Simulation summary

When a C atom (bonded to 3 H and Al; one of 2 alike) of intact adsorbed AlMe2(OiPr) on clean (100) surface of silicon with p(2×2) ordering of buckled dimers (coverage = 0.85/nm2) is calculated with HSE06 ΔSCF on r2SCAN+rVV10 geometries (remark: not checked against measurements; at best metastable, as a reacted form is lower), the chemical shift of the carbon 1s binding energy relative to carbon bound to 3 H and Al in dimethylaluminium isopropoxide vapour is -1.31 eV. When a C atom (in C4H12N2Si; bonded to 3 H and N; C-N 1.48 Å; one of 2 alike) of reacted SiH2(NMe2)2 (split into C4H12N2Si (on O and Ru) and 2 × H (on Ru)) on Ru(0001) slab with an ordered (2×2) overlayer of O adatoms in threefold hcp positions (¼ monolayer) (coverage = 0.99/nm2) is calculated with RPBE ΔSCF on r2SCAN+rVV10 geometries (remark: not checked against measurements; other products may be lower), the core-level C 1s binding-energy shift (relative to C bonded to 3 H and N in gaseous SiH2(NMe2)2, after adding the adsorbate-free surface's work function) is -1.01 eV. When a C atom (in a molecule with no bond to the surface; bonded to 3 H and C) of intact adsorbed EtOH on hydroxyl-terminated α-Al$_2$O$_3$(0001) at a bridging OH coverage of 15.3 nm⁻² (coverage = 0.73/nm2) is calculated with HSE06 ΔSCF on r2SCAN+rVV10 geometries (remark: not checked against measurements), the core-level C 1s binding-energy shift (relative to C bonded to 3 H and C in gaseous EtOH) is -0.97 eV. When a C atom (in C6H16N, which has no bond to the surface; bonded to 2 H, N and C; one of 3 alike) of reacted NEt3 (turned into C6H16N (with H from the slab, with no bond to the surface)) on TiN(111) with a mixed O/OH termination (O:OH = 2:1) filling all sites of the next N layer (coverage = 1.08/nm2) is calculated with PBEsol ΔSCF on r2SCAN+rVV10 geometries (remark: not checked against measurements; an idealized termination; other products may be lower; the hole is probably overscreened in this small cell; a charge-transfer final state, so the main line may lie higher), the core-level C 1s binding-energy shift (relative to C bonded to 2 H, N and C in gaseous NEt3, after adding the adsorbate-free surface's work function) is 0.19 eV. We ran PBEsol ΔSCF on r2SCAN+rVV10 geometries on a C atom (bonded to 3 F and C; C-F 1.33 to 1.35 Å, C-C 1.54 Å) of intact adsorbed hexafluoroacetylacetone (enol) on OH-terminated amorphous HfO$_2$ (6.7 OH nm⁻²) (coverage = 0.84/nm2) (remark: not checked against measurements; one small patch, and a learned potential made the glass; at best metastable, as a reacted form is lower; a bond of the surface opens) and found that its C 1s photoelectron binding-energy shift ΔE$_b$ measured from the C of a free hexafluoroacetylacetone (Hhfac) molecule that is bonded to 3 F and C at heavy-atom distances of 1.34, 1.34, 1.34 and 1.52 Å is -2.01 eV. We ran r2SCAN ΔSCF on r2SCAN+rVV10 geometries on a C atom (in C9H24HfN3; bonded to 3 H, N and Hf) of the adsorbed product of the step Hf(NEtMe)4 → Hf(NEtMe)3* + NEtMe* on clean β-Si$_3$N$_4$(0001) surface (coverage = 0.67/nm2) (remark: not checked against measurements; the surface is metastable, as it has a lower form; the product may have lower forms) and found that its C 1s CLS (reference: C bound to 3 H and 1 N in gas-phase TEMAHf) is 1.95 eV, its C 1s binding energy shift excluding final-state screening, with respect to C bonded to 3 H and N in gas-phase TEMAHf is 3.28 eV and its contribution of final-state effects to the C 1s XPS shift relative to carbon bonded to 3 H and N in gaseous tetrakis(ethylmethylamido)hafnium is -1.33 eV. We ran PBEsol ΔSCF on r2SCAN+rVV10 geometries on a C atom (in C4H12N2Si; bonded to 2 H and N) of the adsorbed product of the step O-SiH(NMe2)2* + H → O-SiH(NMe2)(NMeCH2)* + H2 (earlier: SiH(NMe2)3 binds at O-H and loses NMe2 as HNMe2) on α-cristobalite SiO$_2$(101) with 4.9 Q³ silanols/nm² (coverage = 0.61/nm2) (remark: not checked against measurements; the product may have lower forms; about the mean of a spin-split line) and found that its ΔE$_B$(C 1s) relative to gas-phase 3DMAS (C bound to 3 H and N) is -0.62 eV. We ran PBEsol ΔSCF on r2SCAN+rVV10 geometries on a C atom (in C6H15O3Si; bonded to 2 H, O and C; one of 3 alike) of reacted Si(OEt)4 (split into C6H15O3Si (on Al and Ru) and C2H5O (on Al and Ru)) on bare RuAl(110) (coverage 1.00 per nm²) (remark: not checked against measurements; other products may be lower) and found that its core-level C 1s binding-energy shift (relative to C bonded to 2 H, O and C in gaseous Si(OEt)4, after adding the adsorbate-free surface's work function) is -0.61 eV. We ran r2SCAN ΔSCF on r2SCAN+rVV10 geometries on a C atom (in C8H13Pt; bonded to 3 H and Pt, and to 2 Mo of the surface) of the adsorbed product of the step Pt(MeCp)Me3 → Pt(MeCp)Me2* + Me* on clean Mo(110) surface (coverage = 0.89/nm2) (remark: not checked against measurements; the product may have lower forms) and found that its C 1s core-level shift (CLS) referenced to C bonded to 3 H and Pt in a free MeCpPtMe3 molecule, with the adsorbate-free substrate's work function added is -0.79 eV, its initial-state part of the C 1s shift (relative to C bonded to 3 H and Pt in gaseous Pt(MeCp)Me3, after adding the adsorbate-free surface's work function) is 1.79 eV and its final-state (screening) part of the C 1s shift (relative to C bonded to 3 H and Pt in gaseous Pt(MeCp)Me3, after adding the adsorbate-free surface's work function) is -2.58 eV. When a C atom (in CO; bonded to O, and to Ir of the surface; one of 2 alike) of reacted Mo(CO)6 (split into C4MoO4 (on Ir) and 2 × CO (on Ir)) on clean Ir(111) surface (coverage = 0.98/nm2) is calculated with r2SCAN ΔSCF on r2SCAN+rVV10 geometries (remark: not checked against measurements; other products may be lower), the C 1s core-level shift (work function of the adsorbate-free surface added) with respect to C bound to O and Mo in gaseous molybdenum hexacarbonyl is -1.72 eV, the initial-state part of the C 1s shift (relative to C bonded to O and Mo in gaseous hexacarbonylmolybdenum, after adding the adsorbate-free surface's work function) is 0.63 eV and the final-state (screening) part of the C 1s shift (relative to C bonded to O and Mo in gaseous hexacarbonylmolybdenum, after adding the adsorbate-free surface's work function) is -2.35 eV. When a C atom (in C4H10Al; bonded to 3 H and C; C-C 1.54 Å) of reacted AlEt3 (split into C4H10Al (on O) and C2H5 (on Ga)) on bare a-InGaZnO$_4$ surface (coverage = 0.86/nm2) is calculated with PBEsol ΔSCF on r2SCAN+rVV10 geometries (remark: not checked against measurements; one small patch, and a learned potential made the glass; other products may be lower), the C 1s core-level shift (CLS) referenced to the C atom with 3 H and one C as neighbors in an isolated triethylaluminum (TEA) molecule is -0.22 eV. We ran PBEsol ΔSCF on r2SCAN+rVV10 geometries on a C atom (in C6H15O3Si; bonded to 2 H, O and C; C-O 1.43 Å, C-C 1.51 Å) of reacted Si(OEt)4 (split into C6H15O3Si (on W) and C2H5O (on W)) on clean W(110) surface (coverage = 0.88/nm2) (remark: not checked against measurements; other products may be lower; the hole is probably overscreened in this small cell) and found that its core-level C 1s binding-energy shift (relative to C bonded to 2 H, O and C in gaseous Si(OEt)4, after adding the adsorbate-free surface's work function) is -0.62 eV.